Simulation summary

[PBE] lithium titanium molybdenum oxide (Li2TiMoO6) (R3), zinc atom occupying a lithium lattice site (6-fold site), with 25% zinc (remark: doubtful: the run may have ended in a false, metastable or unconverged electronic or spin state): total spin magnetic moment of the cell = 0.008 Bohr magnetons, largest on-site spin moment = 0.002 Bohr magnetons